DFT results

PBEsol+DMFT gives a nanosheet of monoclinic tin tungsten molybdenum sulfide (Sn2WMo2S10) in Cm, #8 (layer number N = 1) a largest paramagnetic-state d-shell local moment at long times of 0.045 Bohr magnetons and a max. d-shell μ_inst of 1.732 Bohr magnetons.